Calculated properties

| Crystal | Space group | System | Method | Result | lab value |
|---|---|---|---|---|---|
| cubic germanium (Ge) | Ia$\bar{3}$ | +1.5% (110) biaxial strain | DFT-PBE | density of states within about 0.2 eV of the Fermi level 0.208 states/eV per atom; energy relative to the unstrained cell 3.628 meV/atom; mean in-plane stress, positive in tension 1.676 GPa | - |
| double perovskite Ba$_{2}$CaMoO$_{6}$ | - | - | GW (G₀W₀@PBEsol) | computed smallest direct gap 3.700 eV | - |
| orthorhombic In$_{2}$BN$_{2}$As | Imm2 | - | DFT-PBEsol | formation energy -0.13 eV/atom | - |
| trigonal ZnBeSeTe | P3m1 | - | WC | hole mass (harmonic mean over directions) 0.312 m_e | - |
| Ta2CN | P-6m2 | - | MACE-MPA-0 (machine-learned potential) | volume 11.3 Å³/atom | - |
| tetragonal ordered Hf$_{0.75}$Zr$_{0.25}$O$_{2}$ | I$\bar{4}$2m | - | DFT-PBE | lattice constant a 5.087 Å; lattice constant c 10.48 Å; density 9.238 g/cm³; mean distance to the nearest neighbour 2.064 Å | - |
| w-boron monoarsenide | - | - | GW (G₀W₀@PBEsol) | computed band gap 1.70 eV | BAs (zincblende, F-43m): band gap = 1.82 eV |
| monoclinic ordered Sn$_{0.125}$Si$_{0.875}$C | Pm | -0.75% (001) biaxial strain | PET-OMAD-S (machine-learned potential) | energy relative to the unstrained cell 1.991 meV/atom; mean in-plane stress, positive in tension -3.921 GPa | - |